{"compound": "Si-I", "system": "Os interstitial, charge +1, spin 1/2, about D2d symmetry, nucleus: Si with 4 Si at 2.33 to 2.36 Å, 4.79 Å from the atom with the most spin, mean of 4 alike", "method": "hybrid DFT (HSE06)", "remark": "sensitive to the k-mesh; the isotropic part lacks core polarization", "A_iso(²⁹Si) [MHz]": 5.08, "axial component b of the ²⁹Si hyperfine tensor (A∥ = a + 2b) [MHz]": 0.36}